Crystal & Symmetry & Functional & Result \\
\hline
Y4Ru3Pd & P4/mmm & r²SCAN & nearest neighbours (Y–Ru) 2.90 Å; nearest neighbours (Y–Pd) 3.01 Å \\
C5H10N2O8Zn & P-1 & r²SCAN+rVV10 & nearest neighbours (H–O) 0.98 Å; nearest neighbours (N–H) 1.03 Å; nearest neighbours (H–C) 1.08 Å; nearest neighbours (C–O) 1.24 Å; nearest neighbours (N–N) 1.32 Å; nearest neighbours (N–C) 1.34 Å \\
NbCoNiIn & F-43m & r²SCAN & nearest neighbours (Co–In) 2.67 Å; nearest neighbours (Nb–Ni) 2.67 Å \\
CaRh5As2 & Immm & r²SCAN & nearest neighbours (Rh–As) 2.36 Å; nearest neighbours (Ca–As) 3.11 Å \\
ZrInSn & Cmcm & r²SCAN & nearest neighbours (In–In) 2.96 Å; nearest neighbours (Zr–Sn) 2.98 Å \\
Tl3Nd2SmSe6 & C2/m & r²SCAN+rVV10 & nearest neighbours (Sm–Se) 2.93 Å; nearest neighbours (Nd–Se) 2.96 Å; nearest neighbours (Tl–Se) 3.29 Å \\
ordered Ba0.5Sr0.5FeO3 & P4/mmm & r²SCAN+U & nearest neighbours (Fe–O) 1.92 Å; nearest neighbours (Sr–O) 2.71 Å; nearest neighbours (Ba–O) 2.76 Å \\
PaI5Br & Imm2 & r²SCAN+rVV10 & nearest neighbours (Pa–I) 2.88 Å; nearest neighbours (I–I) 2.96 Å; nearest neighbours (Pa–Br) 3.03 Å \\
Ta2Mo5 & R-3m & r²SCAN & nearest neighbours (Mo–Mo) 2.66 Å; nearest neighbours (Ta–Mo) 2.76 Å \\
LaAuGa6 & P4/mmm & r²SCAN & nearest neighbours (Ga–Ga) 2.43 Å; nearest neighbours (Au–Ga) 2.64 Å; nearest neighbours (La–Ga) 3.37 Å \\
La2Mg16Bi & R3m & r²SCAN & nearest neighbours (Mg–Mg) 2.94 Å; nearest neighbours (Mg–Bi) 3.00 Å; nearest neighbours (La–Bi) 3.45 Å; nearest neighbours (La–Mg) 3.59 Å \\
CsNaMnCl4 & P2_1/m & r²SCAN+U+rVV10 & nearest neighbours (Mn–Cl) 2.33 Å; nearest neighbours (Na–Cl) 2.71 Å; nearest neighbours (Cs–Cl) 3.32 Å \\